Within r2SCAN+rVV10, the (101) facet of (C₄H₄N₂)(C₂I₂) in P1̄, no. 2 is found to have a surface energy of 0.12 J/m².

BFKO₄P(010) in Cc, no. 9 was studied in DFT-r2SCAN, where its surface energy equals 0.84 J/m².

Be₁₇Ca₁₂O₂₉(110) in F4̄3m, no. 216 was studied in DFT-r2SCAN, where its surface energy equals 1.56 J/m².

Within DFT-r2SCAN, MnMo₅Ta₆(011) in Immm, no. 71 is found to have a surface energy of 3.08 J/m².